Computed values

Ti2PSb (P63/mmc) (+2% uniaxial strain along [11-20]) was studied in MVS, where its near-Fermi-level density of states (DOS, window half-width ≈ 0.2 eV) equals 0.351 states/eV per atom. FeIr8 (I4/mmm) was studied in DFT (LDA), where its near-Fermi-level density of states (DOS, window half-width ≈ 0.2 eV) equals 0.967 states/eV per atom, its spin polarization around the Fermi energy equals 8.14 % and its largest local magnetic moment (spin contribution) equals 2.147 Bohr magnetons. Zr3TaGa2 (P-3m1) (on the lattice of Zr3TaSn2) was studied in DFT-HSE06, where its near-Fermi-level density of states (DOS, window half-width ≈ 0.2 eV) equals 0.590 states/eV per atom. Within revTPSS, NbNi2Al5 (I4/mmm) is found to have a near-Fermi-level density of states (DOS, window half-width ≈ 0.2 eV) of 0.290 states/eV per atom. Within WC, dimanganese nitride (Mn2N) (Pnnm) (+1% biaxial strain in the (001) plane) is found to have a near-Fermi-level density of states (DOS, window half-width ≈ 0.2 eV) of 0.634 states/eV per atom, a spin polarization around the Fermi energy of -16.55 % and a largest local magnetic moment (spin contribution) of 2.247 Bohr magnetons. Experiment gives unstrained Mn2N (orthorhombic, Pbcn) an ordered moment of 1.6 μB (for Mn, 120 K). Within rev-vdW-DF2, Sr2CdGeN (P21/m) (on the lattice of Sr2ZnGeN) is found to have a near-Fermi-level density of states (DOS, window half-width ≈ 0.2 eV) of 0.422 states/eV per atom. TaPd2Cu (P4/mmm) (on the lattice of TaAu2Cu) was studied in LAK, where its near-Fermi-level density of states (DOS, window half-width ≈ 0.2 eV) equals 0.570 states/eV per atom and its mean magnitude of the group velocity on the Fermi surface equals 4.609 10⁵ m/s. InB4P4Sb (R3m) was studied in DFT (LDA), where its near-Fermi-level density of states (DOS, window half-width ≈ 0.2 eV) equals 0.164 states/eV per atom. Within DFT-HSE06, hexagonal niobium diboride (+4.5% shear strain between [1-100] and [11-20]) is found to have a near-Fermi-level density of states (DOS, window half-width ≈ 0.2 eV) of 0.275 states/eV per atom and a mean magnitude of the group velocity on the Fermi surface of 10.09 10⁵ m/s. Within TM, Ni6BBi2 (Fm-3m) is found to have a near-Fermi-level density of states (DOS, window half-width ≈ 0.2 eV) of 0.822 states/eV per atom. Within DFT-PBEsol, TaV6 (I4/mmm) (on the lattice of TaNb6) is found to have a near-Fermi-level density of states (DOS, window half-width ≈ 0.2 eV) of 2.215 states/eV per atom, a Hill shear modulus of 15.90 GPa, a polycrystalline Young's modulus (Hill) of 43.84 GPa, an elastic stiffness coefficient c11 of 101.9 GPa, an elastic stiffness coefficient c12 of 37.54 GPa and an elastic stiffness coefficient c13 of 40.58 GPa. Nb5Ni2 (I4/mmm) (at 16 GPa) was studied in mBEEF, where its near-Fermi-level density of states (DOS, window half-width ≈ 0.2 eV) equals 0.924 states/eV per atom. Within DFT-r2SCAN, LiMoPO (Pmma) (+2.4% biaxial strain in the (100) plane, other dimensions held) is found to have a near-Fermi-level density of states (DOS, window half-width ≈ 0.2 eV) of 0.602 states/eV per atom, an E_strain of 8.555 meV/atom and an average in-plane normal stress (+ tensile, − compressive) of 3.937 GPa. Within DFT-PBEsol, Ga2AlAs3 (F222) is found to have a near-Fermi-level density of states (DOS, window half-width ≈ 0.2 eV) of 0.348 states/eV per atom. W2MoCo (R-3m) was studied in BEEF-vdW, where its near-Fermi-level density of states (DOS, window half-width ≈ 0.2 eV) equals 0.946 states/eV per atom, its mean magnitude of the group velocity on the Fermi surface equals 4.109 10⁵ m/s, its spin polarization around the Fermi energy equals -10.19 % and its largest local magnetic moment (spin contribution) equals 1.005 Bohr magnetons. Within revTPSS, NiZn2In (P63/mmc) (on the lattice of NiZn2Al) is found to have a near-Fermi-level density of states (DOS, window half-width ≈ 0.2 eV) of 0.239 states/eV per atom. Within MGGAC, Zr2TiCN2 (P3m1) (+3.6% shear strain between [0001] and [1-100]) is found to have a near-Fermi-level density of states (DOS, window half-width ≈ 0.2 eV) of 0.309 states/eV per atom. Within r2SCAN+SOC, La4Zn2In (R-3m) is found to have a near-Fermi-level density of states (DOS, window half-width ≈ 0.2 eV) of 1.024 states/eV per atom. Within OFR2, rock-salt cadmium selenide (+0.75% uniaxial strain along [001]) is found to have a near-Fermi-level density of states (DOS, window half-width ≈ 0.2 eV) of 0.264 states/eV per atom, a mean magnitude of the group velocity on the Fermi surface of 3.560 10⁵ m/s, an E_strain of 0.255 meV/atom and a uniaxial stress σ (positive in tension) of 0.740 GPa. Within DFT-PBEsol, TaNb6Au (Amm2) is found to have a near-Fermi-level density of states (DOS, window half-width ≈ 0.2 eV) of 0.821 states/eV per atom. Within DFT-PBEsol, La2Rh2PdSn3 (Amm2) (-1% biaxial strain in the (001) plane) is found to have a near-Fermi-level density of states (DOS, window half-width ≈ 0.2 eV) of 0.633 states/eV per atom, an E_strain of 1.812 meV/atom and an average in-plane normal stress (+ tensile, − compressive) of -1.222 GPa. Within DFT-PBEsol, PdCo2PtSn2 (P3m1) (on the lattice of PdCo2PtGe2) is found to have a near-Fermi-level density of states (DOS, window half-width ≈ 0.2 eV) of 0.639 states/eV per atom, an elastic stiffness coefficient c11 of 480.2 GPa, an elastic stiffness coefficient c12 of 310.0 GPa, an elastic stiffness coefficient c13 of 240.7 GPa, an elastic stiffness coefficient c33 of 290.8 GPa and an elastic stiffness coefficient c44 of 66.01 GPa. Within DFT-r2SCAN, Cd4HgSeTe4 (I4mm) (on the lattice of Pb4HgSeTe4) (remark: doubtful: a control may not isolate what it is meant to, or may not be quite as described) is found to have a near-Fermi-level density of states (DOS, window half-width ≈ 0.2 eV) of 0.542 states/eV per atom. Ti2CoNi (I4/mmm) was studied in DFT (LDA), where its near-Fermi-level density of states (DOS, window half-width ≈ 0.2 eV) equals 1.292 states/eV per atom.